Calculated properties

A Cu atom occupying a Mg lattice site (CuMg) in intermetallic BaCa2Mg (space group P4/mmm, tetragonal) (substitution level 1/8) was studied in HSE06 hybrid DFT, where its density of states within about 0.4 eV of the Fermi level equals 0.990 states/eV per atom.
Within r2SCAN meta-GGA, intermetallic V2Ir3Zn (space group P4/mmm, tetragonal) is found to have a lattice constant a of 2.802 Å, a lattice constant c of 10.45 Å, a density of 15.05 g/cm³, a mean distance to the nearest neighbour of 2.602 Å and a shortest distance between two atoms of 2.565 Å.
LuGaO3 (lutetium gallium oxide) (space group R-3c, rhombohedral) was studied in MACE-MPA-0 (machine-learned potential), where its volume equals 11.0 Å³/atom.
An Al atom occupying a Sn lattice site (AlSn) (site 1 of 3) in intermetallic Ba2MgAg3Sn4 (space group C222, orthorhombic) (substitution level 1/12) was studied in DFT (PBEsol), where its substitution energy equals 0.38 eV.
Within HSE06 hybrid DFT, the (0 1 0) surface plane of intermetallic TiNb2Mo3 (space group Cmm2, orthorhombic) (d_slab = 9.0 Å) is found to have a density of states within about 0.2 eV of the Fermi level of 0.935 states/eV per atom.
An In atom occupying a Tl lattice site (InTl) (site 1 of 2) in FrTl3I4 (francium thallium iodide) (space group Cmmm, orthorhombic) (substitution level 1/12) was studied in DFT (PBEsol), where its substitution energy equals 0.42 eV.
Within r2SCAN meta-GGA, a neutral Cd vacancy (VCd) (site 1 of 3) in Cd3InAlO6 (cadmium indium aluminum oxide) (space group R3m, rhombohedral) (33-atom host supercell, chemical potentials taken from the elemental phases) is found to have a defect formation energy of 5.43 eV.
LaPdSb2 (lanthanum palladium antimonide) (space group P4/nmm, tetragonal) was studied in r2SCAN meta-GGA (remark: doubtful: it includes the strain energy of another functional's geometry), where its energy of formation equals -0.98 eV/atom.
Within SCAN+rVV10, a neutral Ca vacancy (VCa) (next to 5 Al and 2 Si) in Ca4Al3Si (calcium aluminum silicide) (space group Pmm2, orthorhombic) (32-atom host supercell, chemical potentials taken from the elemental phases) (remark: doubtful: it includes the strain energy of another functional's geometry) is found to have a defect formation energy of 2.63 eV.
The (1 1 0) surface plane of intermetallic TiRu2Pt2Al3 (space group P4mm, tetragonal) (d_slab = 10.9 Å) was studied in SOGGA, where its density of states within about 0.2 eV of the Fermi level equals 0.461 states/eV per atom.
Within vdW-DF3-opt1, intermetallic TiMo8 (space group I4/mmm, tetragonal) is found to have a density of states within about 0.2 eV of the Fermi level of 0.551 states/eV per atom.
Within DFT (PBEsol), intermetallic ZrMnZn3Cu (space group R3m, rhombohedral) is found to have an energy of mixing from ZrMnZn4 and ZrMnCu4 in the F-43m structure of -26.35 meV/atom, a shear modulus (Hill average) of 69.18 GPa, a Young's modulus (Hill average) of 176.3 GPa, a highest zone-centre vibration of the computed cell of 337.2 cm⁻¹, a Poisson's ratio (Hill average) of 0.274 and a longitudinal speed of sound in a polycrystal of 5.282 km/s.
A Ca atom occupying a Mg lattice site (CaMg) in MgFeBi2O6 (magnesium iron bismuth oxide) (space group R3, rhombohedral) (substitution level 1/4) was studied in r2SCAN meta-GGA, where its density of states within about 0.4 eV of the Fermi level equals 0.113 states/eV per atom.
Within DFT (PBEsol), Mg2AlTaN4 (magnesium aluminum tantalum nitride) (space group Pmn2_1, orthorhombic) is found to have a calculated widest gap near the Fermi level of 3.396 eV and a calculated gap between filled and empty levels of 3.396 eV.
Ni2Co2W3NbGe4 (space group Pm, monoclinic) was studied in SevenNet-0 (machine-learned potential), where its energy of formation equals -0.20 eV/atom.
Within rVV10, an As atom occupying a Se lattice site (AsSe) in 2H-NbSe2 (space group P6_3/mmc, hexagonal) (substitution level 1/16) (remark: doubtful: the cell isn't fully relaxed) is found to have a density of states within about 0.4 eV of the Fermi level of 0.763 states/eV per atom.
Within BEEF-vdW, a Mn atom occupying a Te lattice site (MnTe) in hexagonal GaTe (substitution level 1/16) is found to have a substitution energy of 2.95 eV.
Within r2SCAN+D3(BJ)-ATM, CaNb3O6 (calcium niobium oxide) (space group Immm, orthorhombic) is found to have a density of states within about 0.4 eV of the Fermi level of 0.332 states/eV per atom.
Within r2SCAN meta-GGA, a neutral Rh-on-La antisite in La2Rh3Au (space group R-3m) (24-atom cell) is found to have a density of states within about 0.4 eV of the Fermi level of 0.666 states/eV per atom.
Within r2SCAN meta-GGA, Ba substituting for K in CsKO2 (space group C2/c) (1 in 8) is found to have a substitution energy of -0.30 eV.
The (1 1 0) surface plane of intermetallic NbPt4Pd2 (space group C2/m, monoclinic) (d_slab = 10.7 Å) was studied in PET-OMAD-S (machine-learned potential), where its surface energy equals 2.17 J/m2.
intermetallic Ag4Cu5 (space group P-1, triclinic) was studied in DFT (PBEsol), where its density of states within about 0.2 eV of the Fermi level equals 0.279 states/eV per atom.
Within r2SCAN+rVV10, neutral Pb on the Te site (PbTe) (next to 3 K, 1 Pb and 2 Zr) in K2PbZrTe4 (potassium lead zirconium telluride) (space group P2/m, monoclinic) (32-atom host supercell, chemical potentials taken from the elemental phases) is found to have a defect formation energy of 2.90 eV.
Within DFT-LDA, a Pb atom occupying a Sc lattice site (PbSc) in a sheet of ScPS4 (substitution level 1/6) is found to have an ionization energy of 6.36 eV.
The (10-10) surface plane of intermetallic FeCoNi2 (space group P-3m1, trigonal) (d_slab = 8.5 Å) was studied in HSE06 hybrid DFT, where its net moment equals 1.68 μB/atom.
Within r2SCAN+D3(BJ), Ta12GeSe23 (space group P31m, trigonal) is found to have a lattice constant a of 6.014 Å and a lattice constant c of 25.39 Å.
Within r2SCAN meta-GGA, Al3GaS6 (space group Cm) is found to have a mean distance from Ga to its 4 nearest neighbours of 2.298 Å and a mean distance from Al to its 4 nearest neighbours of 2.270 Å.
Within r2SCAN meta-GGA, the (010) surface of PbSnSSe (space group Cm) (6.3 Å film) is found to have a surface energy of 0.39 J/m2.
Within DD-RSH-CAM, a neutral O vacancy in CuCrO2 (space group Cmcm) (32-atom cell) is found to have a calculated widest gap near the Fermi level of 2.930 eV, a calculated gap between filled and empty levels of 2.930 eV, a net spin moment of the cell of 0.000 μB and a largest spin moment on one atom of 2.718 μB. In experiments on undoped CuCrO2 (R-3m), the band gap is 3.2 eV.
Within r2SCAN meta-GGA, intermetallic TaMnRh6 (space group P4/mmm, tetragonal) is found to have a density of states within about 0.4 eV of the Fermi level of 0.889 states/eV per atom, a spin polarisation near the Fermi level of 13.68 % and a largest spin moment on one atom of 3.939 μB.
Within r2SCAN meta-GGA, intermetallic WRu12 (space group Im-3, cubic) is found to have a density of states within about 0.4 eV of the Fermi level of 1.089 states/eV per atom.
BaBe2N2 (barium beryllium nitride) (space group I4/mcm, tetragonal) was studied in DFT (PBEsol), where its volume equals 13.2 Å³/atom.